Formula & Space group & Case & Method & Remark & Result \\
\hline
Ru2PtNiN & P4/mmm & under an applied pressure of 10 GPa & DFT (r2SCAN) & - & B0 331 GPa \\
GeSi2 & P-3m1 & (0001) biaxial strain, ε = -1.2% & SevenNet-0 (machine-learned potential) & - & energy difference ΔE with respect to the unstrained lattice 2.838 meV atom⁻¹; direction-averaged in-plane stress σip (positive for tension) -1.809 GPa \\
NaAlSiS4 & I-4 & - & PET-OMAD-S (machine-learned potential) & - & mean atomic volume 23.3 A^3/atom \\
Ga8P2As4BiSb & I-42m & - & DFT-PBEsol & - & mean atomic volume 23.7 A^3/atom \\
Sc2MnCuIn4 & Amm2 & - & DFT-PBEsol & - & ρ_calc 7.093 g/cm3; average nearest-neighbor distance 2.710 Å; unit-cell parameter a 7.176 Å; cell length b 4.236 Å; cell parameter along the c axis 10.28 Å; average nearest-neighbor distance at the 12-coordinate In site 3.038 Å \\
ZrMo3Se2Te6 & P3m1 & - & DFT (LDA) & - & mean density of states in a window of roughly ±0.4 eV centred on EF 0.298 states/eV per atom \\
Au4Zn2Al & I4/mmm & - & AM05 & doubtful: it relaxed to a cell whose proportions differ from the given one's by over 8% & mean atomic volume 16.5 A^3/atom \\
LaAgC & P4/nmm & - & DFT-PBEsol & - & mean density of states in a window of roughly ±0.2 eV centred on EF 0.462 states/eV per atom \\